Simulation summary

Calculations on aluminum gallium tin iodide (AlGaSnI6) in R3 (-0.5% uniaxial strain along [1-100]) with r²SCAN+D3(BJ) yield a lowest optical phonon at the zone centre (negative if imaginary) of 22.11 cm⁻¹.
Calculations on CsAuSe2O8 in P-1 with r²SCAN+D3(BJ)-ATM (remark: doubtful: it includes the strain energy of another functional's geometry) yield a formation energy of -0.80 eV per atom.